Calculated properties

PET-OMAD-S (machine-learned potential) run on CaPtSiN in P4/nmm, #129 finished: second-order elastic constant C44 = 63.78 GPa, Poisson's ratio (Voigt–Reuss–Hill average) = 0.295, longitudinal sound velocity vl (polycrystalline) = 5.316 km/s, polycrystalline transverse sound velocity = 2.866 km/s, elastic Debye temperature θD = 380.0 K